- In2Sc3GaN6 (Cm, no. 8): DFT-PBEsol (remark: doubtful: the cell and its end members may not have kept one structure) enthalpy of mixing ΔH_mix from the Cm end members InGa2N3 and InSc2N3 61.93 meV atom⁻¹
- In2ScGa3N6 (Cm, no. 8): rSCAN (remark: doubtful: it includes the strain energy of another functional's geometry) enthalpy of mixing ΔH_mix from the Cm end members InGa2N3 and InSc2N3 23.28 meV atom⁻¹